Calculated properties

When P21/c HfO$_{2}$ with 6.25% of the cations replaced by Mg, charge-balanced by O vacancies at 3.12% site concentration (fully relaxed, single Hf$_{30}$Mg$_{2}$O$_{62}$ SQS) is calculated with PBEsol, the average clamped static dielectric constant is 17.4, the lowest eigenvalue of the clamped static dielectric tensor is 15.0, the ε$_{2}$^S (static, ε$_{1}$^S ≤ ε$_{2}$^S ≤ ε$_{3}$^S, principal values) is 18.1 and the largest eigenvalue of the static dielectric tensor at fixed strain is 19.1. We ran ωB97X-D3(BJ) on the transition state of the gas-phase abstraction IrCl3 + CH3 → IrCl2 + CH3Cl (quartet path) and found that its bond-breaking Ir···Cl distance is 2.42 Å, its MBO(Ir–Cl) for the breaking bond is 0.59, its forming C–Cl bond length is 2.12 Å and its Mayer's bond order for the nascent carbon-chlorine bond is 0.57. When a Nb–H defect pair (Nb$_\text{Zr}$–H$_\text{i}$) in m-zirconium dioxide (charge 0, C1 symmetry, local vibrational mode: the highest of 3, mainly a stretch of Nb-H) is calculated with HSE06 at r2SCAN's lattice, the ω$_{harm}$ is 1968 1/cm. When the 3-cation-layer rutile (P42/mnm) TiO$_{2}$(101) slab in vacuum (nothing adsorbed on either face) is calculated with one-shot HSE06 on r2SCAN+rVV10 orbitals and geometries (remark: not checked against measurements), the surface energy per unit area (mean of both faces) is 1.27 J/m2. When CaPt5 (P6/mmm) is calculated with RPBE (remark: not checked against measurements), the electron-phonon coupling constant λ is 0.359, the λ$_{tr}$ along the a axis is 0.397, the transport electron-phonon coupling constant λ$_{tr}$ along c is 0.385 and the logarithmic mean phonon energy, ω$_{log}$ is 9.43 meV. When a C–Ge defect pair (CO–GeSi) in alpha-quartz silica (charge -1, spin 1/2, about C1 symmetry, nucleus: Si with 3 O at 1.63 to 1.65 Å and 1 C at 1.76 Å, 1.76 Å from the atom with the most spin) is calculated with r2SCAN on HSE06 geometries, the spin-up minus spin-down electron count in the atom's Voronoi cell is 0.035 electrons. We ran r2SCAN on r2SCAN+rVV10 geometries on a surface Ru atom (bonded to H and 9 Ru, and to C of the adsorbate; level with the adsorbate-free surface's top heavy atom; one of 3 alike) beside intact adsorbed (benzene)(1,3-cyclohexadiene)ruthenium on bare (0001)-oriented ruthenium surface (θ = 0.99 nm⁻²) (remark: partly dissociated, with a bond stretched by over 18%; at best metastable, as a reacted form is lower) and found that its Bader charge on Ru in the ground state is 0.02 e, its Bader charge on Ru in the core-hole state, including the charge of the hole is -0.26 e and its highest minus lowest initial-state Ru 3d5/2 core-level shift (CLS) among like atoms is 0.06 eV. When the aqueous acid–base equilibrium [In(C$_{2}$H$_{6}$O$_{7}$P$_{2}$)(OH)(H$_{2}$O)$_{3}$] ⇌ H⁺ + [In(C$_{2}$H$_{5}$O$_{7}$P$_{2}$)(OH)(H$_{2}$O)$_{3}$]⁻ (ligand, in any protonation state: 1-hydroxyethane-1,1-diphosphonate) is calculated with LC-ωPBE-D3(BJ)/SMD//B3LYP-D4 with no outer waters and a literature proton hydration energy (remark: the same calculation in ωB97M-V/SMD missed its lab check; the method's mean absolute error on like measurements is 4.1 log units), the pK_a at 25 °C is 3.3.